Simulation summary

An F atom (in C4F5; bonded to C; F-C 1.31 Å; one of 2 alike) of reacted hexafluorobutadiene (split into F (on Hf) and C4F5 (on O)) on hydroxylated m-HfO2(-111) with 2.3 terminal OH, 2.3 bridging OH and 2.3 H2O per nm² (θ = 0.76 nm⁻²) was studied in HSE06 ΔSCF on r2SCAN+rVV10 geometries (remark: not checked against measurements; other products may be lower), where its core-level F 1s binding-energy shift (relative to F bonded to C in gaseous C4F6, F-C 1.31 Å) equals -1.77 eV.
Within PBEsol ΔSCF on r2SCAN+rVV10 geometries, an F atom (in F5W; bonded to W; F-W 1.89 Å) of the adsorbed product of the step O-H* + WF6 → O-WF5* + HF on OH-terminated bixbyite In2O3(111) with a bridging OH density of 3.4 nm⁻² (θ = 0.56 nm⁻²) (remark: not checked against measurements; the product may have lower forms; less sure, as electrons probably drifted into a level that the hole pulls down) is found to have a core-level F 1s binding-energy shift (relative to F bonded to W in gaseous WF6) of -3.80 eV.
An F atom (bonded to Al of the surface; accepting an H bond from O; one of 2 alike) of reacted ClF3 (split into ClFO (with O from the slab, with no bond to the surface) and 2 × F (on Al)) on Al2O3 (amorphous, 7.2 surface OH per nm²) (θ = 0.90 nm⁻²) was studied in r2SCAN ΔSCF on r2SCAN+rVV10 geometries (remark: not checked against measurements; one small patch, and a learned potential made the glass; the surface is metastable, as it has a lower form; other products may be lower), where its core-level F 1s binding-energy shift (relative to F bonded to Cl in gaseous ClF3, a mean over 3 such atoms) equals -4.20 eV, its initial-state part of the F 1s shift (relative to F bonded to Cl in gaseous ClF3, a mean over 3 such atoms) equals -3.25 eV and its final-state (screening) part of the F 1s shift (relative to F bonded to Cl in gaseous ClF3, a mean over 3 such atoms) equals -0.95 eV.
An F atom (bonded to Al of the surface) of reacted SF4 (split into S (on Al and Ni), 2 × F (on Al and Ni) and 2 × F (on Al)) on pristine NiAl(110) (θ = 1.08 nm⁻²) was studied in r2SCAN ΔSCF on r2SCAN+rVV10 geometries (remark: not checked against measurements; other products may be lower), where its core-level F 1s binding-energy shift (relative to F bonded to S in gaseous SF4, a mean over 4 such atoms, after adding the adsorbate-free surface's work function) equals -5.05 eV, its initial-state part of the F 1s shift (relative to F bonded to S in gaseous SF4, a mean over 4 such atoms, after adding the adsorbate-free surface's work function) equals -1.98 eV and its final-state (screening) part of the F 1s shift (relative to F bonded to S in gaseous SF4, a mean over 4 such atoms, after adding the adsorbate-free surface's work function) equals -3.07 eV.
An F atom (in ClF2; bonded to Cl, and to Zn of the surface) of reacted ClF3 (split into ClF2 (on O and Zn) and F (on Zn)) on hydroxylated (0001) slab of wurtzite ZnO (bridging OH: 5.6 nm⁻²) (θ = 0.92 nm⁻²) was studied in r2SCAN ΔSCF on r2SCAN+rVV10 geometries (remark: not checked against measurements; the slab has an unscreened polarization field; other products may be lower; less sure, as electrons probably drifted into a level that the hole pulls down), where its core-level F 1s binding-energy shift (relative to F bonded to Cl in gaseous ClF3, a mean over 3 such atoms) equals -5.68 eV and its final-state (screening) part of the F 1s shift (relative to F bonded to Cl in gaseous ClF3, a mean over 3 such atoms) equals -2.12 eV.